DFT results

CrTaSi₂ in Pbam was studied in r2SCAN meta-GGA, where its average net Bader charge per Ta atom equals 1.10 e, its average net Bader charge per Cr atom equals 0.30 e and its average net Bader charge per Si atom equals -0.70 e.
Re₂Pr in P6₃/mmc was studied in r2SCAN meta-GGA, where its ratio of absorption cross-section to particle volume for a small sphere suspended in water at wavelengths of 400 to 700 nm equals 12 μm²/μm³ and its ratio of absorption cross-section to particle volume for a small sphere suspended in water at wavelengths of 700 to 1350 nm equals 3.2 μm²/μm³.
NpLiRb₂Cl₆ in C2/m was studied in r²SCAN+U, where its principal EFG component V_zz at the Rb site equals -1.26 ×10²¹ V/m², its η_Q(Rb) equals 0.30, its magnitude of the Rb quadrupole coupling constant equals 4.06 MHz, its frequency of the uppermost Rb NQR line equals 2.06 MHz, its principal EFG component V_zz at the Li site equals 0.013 ×10²¹ V/m² and its η_Q(Li) equals 0.91.
Rb4CaBr6 in R-3c was studied in r²SCAN+rVV10, where its d_NN(Ca–Br) equals 2.89 Å and its d_NN(Rb–Br) equals 3.37 Å.
CuPtW in P4/nmm was studied in r2SCAN meta-GGA, where its mean interband ε″ (800–2500 nm) equals 45.
PtIrY₂C in P4/mmm was studied in r2SCAN meta-GGA, where its DOS at E_F equals 0.37 per eV per atom.
Within r2SCAN meta-GGA, Zn₄CuCa₂Si₃ in P4̄m2 is found to have a ρ × λ (worst axis) of 47.9 ×10⁻¹⁶ Ω m².
Rb₂O₂H₂SeCl₄ in Cmc2₁ was studied in r2SCAN meta-GGA, where its d_NN(O–H) equals 0.96 Å, its d_NN(O–Se) equals 1.62 Å, its d_NN(H–Cl) equals 2.43 Å, its d_NN(Se–Cl) equals 2.47 Å and its d_NN(Rb–O) equals 3.00 Å.